[GGA-PBEsol] ReRu (P3m1), +3% biaxial strain in the (0001) plane: lattice parameter a = 2.807 Å, unit-cell parameter c = 21.26 Å, D_calc = 16.44 g/cc, nearest-neighbor distance averaged over all atoms = 2.658 Å, minimum distance from Re to its nearest neighbors = 2.634 Å, maximum distance from Re to its first-shell neighbors = 2.807 Å
[GGA-PBE] Na2FBr (Pmmn), -1.6% (100) biaxial strain: lattice parameter a = 3.710 Å, cell length b = 5.592 Å, unit-cell parameter c = 7.625 Å, D_calc = 3.042 g/cc, nearest-neighbor distance averaged over all atoms = 2.495 Å, minimum distance from Na to its nearest neighbors = 2.341 Å
[GGA-PBE] CoPtNi2Al4 (I4/mmm), -0.5% (001) biaxial strain: lattice parameter a = 5.904 Å, unit-cell parameter c = 5.851 Å, D_calc = 7.805 g/cc, nearest-neighbor distance averaged over all atoms = 2.549 Å, minimum distance from Co to its nearest neighbors = 2.549 Å, maximum distance from Co to its first-shell neighbors = 2.549 Å
[GGA-PBE] GeSi4C5 (Cm), +3% uniaxial strain along [010]: lattice parameter a = 10.37 Å, cell length b = 3.222 Å, unit-cell parameter c = 7.645 Å, D_calc = 3.682 g/cc, nearest-neighbor distance averaged over all atoms = 1.905 Å, minimum distance from Si to its nearest neighbors = 1.886 Å
[GGA-PBE] SrAl2TiO6 (Imm2), -1% (010) biaxial strain: lattice parameter a = 5.381 Å, cell length b = 7.569 Å, unit-cell parameter c = 5.098 Å, D_calc = 4.566 g/cc, nearest-neighbor distance averaged over all atoms = 1.919 Å, minimum distance from Sr to its nearest neighbors = 2.267 Å
[GGA-PBEsol] La2Ni2Ga3Al (Amm2), +3% (010) biaxial strain: lattice parameter a = 4.304 Å, cell length b = 4.155 Å, unit-cell parameter c = 18.06 Å, D_calc = 6.492 g/cc, nearest-neighbor distance averaged over all atoms = 2.653 Å, minimum distance from La to its nearest neighbors = 3.221 Å
[GGA-PBE] zinc phosphide (Ia-3): lattice parameter a = 11.46 Å, D_calc = 4.554 g/cc, nearest-neighbor distance averaged over all atoms = 2.380 Å, minimum distance from Zn to its nearest neighbors = 2.369 Å, maximum distance from Zn to its first-shell neighbors = 2.707 Å; vs experimental value: Zn3P2 (tetragonal, P42/nmc): density 4.55 g/cm³ (286 K)
[r2SCAN meta-GGA] Ge2Sn5C5 (P3m1), at 1 GPa: lattice parameter a = 3.248 Å, unit-cell parameter c = 23.03 Å, D_calc = 6.307 g/cc, nearest-neighbor distance averaged over all atoms = 2.097 Å, mean distance between the Sn site and its first-shell neighbors = 2.213 Å